Simulation summary

- ScInAlN3 (space group P3m1), +1.5% uniaxial strain along [11-20]: r2SCAN computed band-gap energy 1.71 eV